r²SCAN+rVV10 run on monoclinic Mo2O7Zr in C2/c, no. 15 (remark: the magnetic order is undecided) finished: net moment = 0.0 μB per atom
r²SCAN+U run on orthorhombic Fe8Mn3O16 in Ama2, no. 40 finished: largest atomic moment = 4.05 μB, magnetisation = 0.51 T, lead of parallel spins over the best other order = -248 meV per magnetic atom
r²SCAN run on rhombohedral H12Rh6Y in R-3, no. 148 finished: volume = 8 Å³ per atom
HSE run on rhombohedral Hf3Sb4Ta in R3, no. 146 finished: bulk modulus in HSE06 = 130 GPa, shear modulus in HSE06 = 68 GPa, Young's modulus in HSE06 = 174 GPa
r²SCAN run on monoclinic CdCu2GeS2Se2 in C2, no. 5 finished: shear modulus = 27 GPa, Young's modulus = 72 GPa
r²SCAN run on hexagonal GeN3Ti4 in P6_3/mmc, no. 194 finished: volume = 11 Å³ per atom
r²SCAN run on tetragonal C5Ca2Co5Lu3 in P4_2, no. 77 finished: density = 7.16 g/cm³, energy above competing phases = 101 meV/atom, cohesive energy = 5.46 eV/atom, states at Fermi level = 0.54 per eV per atom
r²SCAN+rVV10 run on orthorhombic BFS in Pca2_1, no. 29, spin polarisation off finished: energy of formation = -1.6 eV per atom
r²SCAN+rVV10 run on MgSb3 in Im-3, no spin finished: volume = 31 Å³ per atom
r²SCAN run on tetragonal GeNi9 in P4/mmm, no. 123 finished: density = 9.19 g/cm³, energy above competing phases = 136 meV/atom, cohesive energy = 4.54 eV/atom, states at Fermi level = 0.97 per eV per atom
r²SCAN run on Th2TaOs5O2 in I4/mmm finished: energy of formation = -1.1 eV per atom
r²SCAN run on tetragonal O6SiSr2Ti in I4_1/amd, no. 141 finished: energy of formation = -3.2 eV per atom